{"compound": "electron-impact ion-pair formation from gas-phase Si(SiH3)Cl3 giving Si(SiH3)Cl2⁺ and Cl⁻", "method": "r2SCAN-D4//ωB97X-D3(BJ)", "remark": "not checked against measurements", "reaction threshold energy from thermochemistry at 0 K [eV]": 8.31}
{"compound": "gas-phase negative ion formation via e⁻ + GaCl2(OSiH3) → GaCl(OSiH3)⁻ + Cl", "method": "r2SCAN-D4//ωB97X-D3(BJ)", "remark": "not checked against measurements", "reaction threshold energy from thermochemistry at 0 K [eV]": 1.24}
{"compound": "gas-phase dissociative ionization e⁻ + Mo(NtBu)2Cl → Mo(NtBu)Cl + NtBu⁺ (rearranged) + 2 e⁻", "method": "r2SCAN-D4//ωB97X-D3(BJ)", "remark": "not checked against measurements", "reaction threshold energy from thermochemistry at 0 K [eV]": 10.31}
{"compound": "gas-phase dissociative electron attachment e⁻ + ZnH(SiMe3) → ZnH⁻ + SiMe3", "method": "r2SCAN-D4//ωB97X-D3(BJ)", "remark": "not checked against measurements", "reaction threshold energy from thermochemistry at 0 K [eV]": 1.95}